Computed values

formula	space group	case	functional	result	experiment
rock-salt InAs	Fm3̄m, No. 225	under uniaxial strain of -4.5% in the [110] direction, other dimensions fixed	HSE06	theoretical band gap 0.00 eV	unstrained InAs (zincblende, F-43m): band gap = 0.35 eV (298 K, direct)
Mn6Bi3SeS2	C2/m	-	r2SCAN	total magnetic moment per atom 2.24 Bohr magnetons per atom	-
CsKSb₂SSe₃	P1, No. 1	(001) in-plane biaxial strain of -2.25%	SevenNet-0 (machine-learned potential)	E_strain 1.945 meV per atom; average in-plane stress (σxx + σyy)/2 (tensile > 0) -0.363 GPa	-
Zr₂InN	P6₃/mmc, No. 194	under uniaxial strain of +1.5% in the [0001] direction, other dimensions fixed	r2SCAN+SOC	theoretical band gap 0.00 eV	-